DFT results

DFT-LDA run on hexagonal NbSSe in P63mc, No. 186, sheet, 3L (remark: doubtful) finished: work function = 5.96 eV
RPBE run on tetragonal NiFeYSi2 in I-4m2, No. 119, (100) slab, 7.7 Å thick (remark: doubtful) finished: work function = 3.78 eV
DFT (PBE) run on orthorhombic AuNi2Ir in Pmmm, No. 47, (110) slab, 8.7 Å thick finished: work function = 5.22 eV
DFT (PBE) run on TaHfSe4, Se-site Bi (BiSe) (next to 2 Hf and 1 Ta) in a sheet, doped with 12.5% bismuth (remark: doubtful) finished: work function = 4.85 eV
DFT-LDA run on nickel monoaluminide, (110) film, thickness ~8 Å, Ga replacing the outermost Al atoms finished: work function = 5.05 eV
r2SCAN meta-GGA run on orthorhombic InPd2Sb in Pmma, No. 51, (100) slab, 10.5 Å thick finished: work function = 4.42 eV
DFT (PBE) run on La2AuZn in P4/mmm, (110) surface, 10.7 Å film finished: work function = 2.94 eV
DFT (PBE) run on trigonal TaMoW2N4 in P3m1, No. 156, (11-20) slab, 5.8 Å thick finished: work function = 4.08 eV
RPBE+D3 run on hexagonal sodium nitride in P6/mmm, No. 191, (11-20) slab, 8.9 Å thick finished: work function = 2.17 eV
DFT (PBEsol) run on orthorhombic SnInAg in Amm2, No. 38, (010) slab, 3.5 Å thick finished: work function = 4.09 eV
DFT (PBE) run on tetragonal AlCo2Ta in P4/mmm, No. 123, (110) slab, 9.8 Å thick finished: work function = 4.23 eV
DFT-LDA run on trigonal Pt2SSe2Te in P3m1, No. 156, sheet, 3L (remark: doubtful) finished: work function = 4.76 eV
DFT (PBE) run on iron, (111) film, thickness ~8 Å, Ni replacing the outermost Fe atoms finished: work function = 4.41 eV
optB86b-vdW run on orthorhombic NiPtRu2 in Pmmm, No. 47, (110) slab, 6.5 Å thick finished: work function = 5.36 eV
DFT (PBE) run on strontium monosilicide, (100) film, thickness ~9 Å, Zr replacing the outermost Sr atoms finished: work function = 4.19 eV
DFT-LDA run on CdCl2-type CoCl2 in R-3m, sheet, 1 layer finished: work function = 6.40 eV